At the HSE06 ΔSCF on r²SCAN geometries level, a Ga atom (neighbours O at 1.83, 1.85 and 1.86 Å; H at 1.59 Å; nearest metal Ga at 2.87 Å; 1.59 Å from the defect) at an O vacancy holding two H (charge +2; as one H on metal and a hydroxyl; the missing O was bonded to 2 Ga and 1 Zn; nearest metals Ga at 1.7 Å, Zn at 2.0 Å, Ga at 2.5 Å, Zn at 2.9 Å and Ga at 3.1 Å) in amorphous Ga-Zn oxide (Ga:Zn = 2:1) (remark: not checked against measurements; a learned potential made the glass; includes a lasting rearrangement of the glass; without the cell's charged background, about 0.2 eV higher per unit of positive charge) shows a Ga 2p binding energy relative to the average for gallium in the defect-free film of -0.10 eV.